Simulation summary

## Cs$_2$TeCl$_4$I$_2$ (I4/mmm), 3 GPa
PET-OMat-S (machine-learned potential) results
cell volume per atom: 32.9 Å3/atom